Crystal & Space group & Method & Remark & Alloy formation enthalpy from the P321 parent compounds ZrSiO4 and TiSiO4 [meV per atom] \\
\hline
ZrTiSi2O8 & P3 & DFT-LDA & doubtful: it includes the strain energy of another functional's geometry & -4.733 \\